short-circuited Cr/PbZr₀.₅Ti₀.₅O₃/Cr heterostructure (tetragonal P4mm film, all layers (001)-oriented), 16 cation planes thick, ending in (Zr,Ti)O2 below and PbO above, ordered alloy, bcc Cr strained to fit the film, abrupt single-domain model, polarized toward the top interface, at the interface that the polarization points toward / r2SCAN+rVV10 (remark: not checked against measurements) / density of atomic contacts across the interface between film-side O and electrode-side Cr 6.3 per nm² / min. contact length (film O to electrode Cr) 1.97 Å / mean separation of film O and electrode Cr atoms in contact across the interface 2.06 Å / density of atomic contacts across the interface between film-side Pb and electrode-side Cr 18.9 per nm² / min. contact length (film Pb to electrode Cr) 2.57 Å / mean separation of film Pb and electrode Cr atoms in contact across the interface 3.01 Å